First-principles data

Compound, Symmetry, Method, Computed E_gap [eV]
Cs₃KMg₂I₈, P3̄m1, r2SCAN+rVV10, 4.28